First-principles data

| Compound | System | Functional | Remark | Core-level In 3d5/2 binding-energy shift (relative to the substrate's own line) [eV] |
|---|---|---|---|---|
| hydroxyl-terminated bixbyite In₂O₃(111) with 3.4 bridging OH groups per square nanometer | surface In atom (bonded to 5 O, and to O of the adsorbate; 1.4 Å below the adsorbate-free surface's top heavy atom; one of 2 alike) beside reacted hexafluoroacetylacetone (enol) (split into C5HF6O2 (on In) and H (on O)), surface concentration Γ = 0.56 nm⁻² | PBEsol ΔSCF on r²SCAN+rVV10 geometries | its lab check passed, but had no case like this; other products may be lower | 0.29 |